DFT results

Pb4Bi3 in P63/m, (12-31) surface
functional: r2SCAN+rVV10
surface energy σ: 0.47 J/m²